CdHgC₂N₄ [R3̄m], 2 + 2 superlattice by MS-PBEl -> hole conductivity effective mass (directional harmonic mean) 1.126 m0
ordered GaAs₀.₅P₀.₅ [Pca2₁], 2 + 2 superlattice by r2SCAN+rVV10 -> hole conductivity effective mass (directional harmonic mean) 0.223 m0
GaBiSe [C2/m] by MS0 -> hole conductivity effective mass (directional harmonic mean) 0.168 m0
beta-cristobalite silicon(IV) oxide [I4̄2d] by LAK -> hole conductivity effective mass (directional harmonic mean) 2.681 m0
ScSeF [P4/nmm] by WC -> hole conductivity effective mass (directional harmonic mean) 0.442 m0
titanium(IV) oxide (TiO₂) [I4₁/amd] by PBEsol (remark: doubtful) -> hole conductivity effective mass (directional harmonic mean) 1.281 m0; vs lab value: TiO2 (anatase, I41/amd): hole mass = 0.8 m_e (298 K)
ordered Si₀.₅Ge₀.₅S₂ [P2₁] by r2SCAN+D3(BJ) -> hole conductivity effective mass (directional harmonic mean) 1.559 m0
MgGeSbAs [I2₁2₁2₁], 1 + 1 superlattice by HSE06 -> hole conductivity effective mass (directional harmonic mean) 0.167 m0
Ti2Fe3As2 [R3m] by r²SCAN -> hole conductivity effective mass (directional harmonic mean) 0.675 m0
MgAlGaSe₄ [P222], 3 + 3 superlattice by PBEsol (remark: doubtful) -> hole conductivity effective mass (directional harmonic mean) 1.224 m0
delafossite CuGaO2 [R-3m] by r²SCAN (remark: doubtful) -> hole conductivity effective mass (directional harmonic mean) 1.882 m0
Cu₂AlGaTe₄ [I4̄], 1 + 1 superlattice by PBEsol -> hole conductivity effective mass (directional harmonic mean) 0.175 m0
Sn₃Pb₃SeSTe₄ [Pm], 1 + 1 superlattice by BEEF-vdW (remark: doubtful) -> hole conductivity effective mass (directional harmonic mean) 0.159 m0
CaMgZn2O2S2 [P3m1], 1 + 1 superlattice by r²SCAN -> hole conductivity effective mass (directional harmonic mean) 0.542 m0
PNBr2 [Cmc21] by PBEsol+D3(BJ) -> hole conductivity effective mass (directional harmonic mean) 2.142 m0
Ba2Sr2AgAuO4F2 [Cm], 2 + 2 superlattice by PBEsol (remark: doubtful) -> hole conductivity effective mass (directional harmonic mean) 5.590 m0
KAuCl4 [C2/c] by LAK -> hole conductivity effective mass (directional harmonic mean) 3.102 m0
beta-cristobalite-type germanium(IV) oxide [I4̄2d] by r²SCAN (remark: doubtful: two programs disagree under PBEsol) -> hole conductivity effective mass (directional harmonic mean) 2.775 m0
Ge₄SeSTe₂ [Pm], 1 + 1 superlattice by rev-vdW-DF2 (remark: doubtful: the gap is so narrow that the bands may be inverted) -> hole conductivity effective mass (directional harmonic mean) 0.347 m0
AgGa₃As₂Se₂ [P4̄m2] by HLE16 -> hole conductivity effective mass (directional harmonic mean) 0.259 m0
ordered Sc₀.₅Al₀.₅N [Pmc2₁] by PBEsol -> hole conductivity effective mass (directional harmonic mean) 0.452 m0, median of the energy distribution of optical transitions 6.396 eV
Ba₂H₂O₂BrCl [P3m1], 1 + 1 superlattice by r2SCAN+D3(BJ) (remark: doubtful) -> hole conductivity effective mass (directional harmonic mean) 4.368 m0
Ca₂MoWO₈ [I4̄], 1 + 1 superlattice by AM05 (remark: doubtful) -> hole conductivity effective mass (directional harmonic mean) 2.141 m0
Cd₂ZnHgS₄ [Pc], 2 + 2 superlattice by mBJ -> hole conductivity effective mass (directional harmonic mean) 0.494 m0